Calculated properties

## NbTaCN [R3m], (11-20) surface plane, 6.3 Å thick
DFT (PBE) results
density of states within about 0.2 eV of the Fermi level: 0.552 states/eV per atom

## LiGd [Pm-3m], (110) surface plane, 5.2 Å thick
r2SCAN+D4 results
remark: doubtful
density of states within about 0.2 eV of the Fermi level: 0.864 states/eV per atom
spin polarisation near the Fermi level: 43.81 %

## ordered W0.5Mo0.5Si2 [C2/m], (100) surface plane, 3.9 Å thick
DFT (PBEsol) results
density of states within about 0.2 eV of the Fermi level: 1.135 states/eV per atom

## TiIrSi2 [P21/m], (001) surface, 18.1 Å film
DFT (PBEsol) results
density of states within about 0.2 eV of the Fermi level: 0.555 states/eV per atom

## ordered TiSi0.5Ge0.5 [C2/m], (010) surface plane, 9.1 Å thick
DFT (PBEsol) results
density of states within about 0.2 eV of the Fermi level: 0.899 states/eV per atom

## CuAgTi2 [P4mm], (110) surface plane, 8.9 Å thick
DFT (PBEsol) results
density of states within about 0.2 eV of the Fermi level: 0.877 states/eV per atom

## ε-FeSi-type nickel monosilicide, (001) surface plane, 6.7 Å thick
DFT (PBE) results
density of states within about 0.2 eV of the Fermi level: 0.380 states/eV per atom

## ordered Ta0.5Nb0.5C [R-3m]
r2SCAN meta-GGA results
density of states within about 0.2 eV of the Fermi level: 0.327 states/eV per atom
mean Fermi velocity: 7.535 10⁵ m/s